First-principles data

compound; symmetry; system; functional; volume [Å³/atom]
Cd3Zn2STe4; Cm; -3.6% biaxial strain in the (010) plane; HSE; 29.3